1. Zr2NCl [P-6m2], (0001)-plane biaxial strain: +1.2%: PET-OMat-S (machine-learned potential) volume per atom 15.7 Å3/atom
2. Li2InBi [Fm-3m], P = 2 GPa: DFT-LDA volume per atom 19.6 Å3/atom
3. Zr2N2O [I4/mmm]: GGA-PBEsol volume per atom 17.6 Å3/atom
4. Cd3SeTe2 [Imm2], (010)-plane biaxial strain: -0.75%: r²SCAN volume per atom 32.8 Å3/atom
5. dinickel germanide [P6_3/mmc], P = 10 GPa: DFT-LDA volume per atom 10.6 Å3/atom
6. Hg5STe4 [R3m]: MACE-MPA-0 (machine-learned potential) volume per atom 35.1 Å3/atom
7. GaAl2PAs2 [I-4m2]: r²SCAN volume per atom 22.0 Å3/atom
8. Li2PdH4 [I4/mmm], (001)-plane biaxial strain: -3%: GGA-PBE volume per atom 9.0 Å3/atom
9. Cd6Hg2S3Se5 [R3m]: PET-OMAD-S (machine-learned potential) volume per atom 21.5 Å3/atom
10. AuScBr4 [C2/m]: PBE+D3(BJ) volume per atom 29.3 Å3/atom
11. TiVO4 [I-4m2], -1.5% biaxial strain in the (001) plane: DFT-LDA volume per atom 10.6 Å3/atom
12. ScTiC2 [R-3m], -1% [0001] uniaxial strain: GGA-PBEsol volume per atom 11.0 Å3/atom